DFT results

Calculations on Hf substituting for Ti in TiNb2N3 [P21/m] (1 in 4) with MACE-MPA-0 (machine-learned potential) yield a ΔE_sub of -0.03 eV.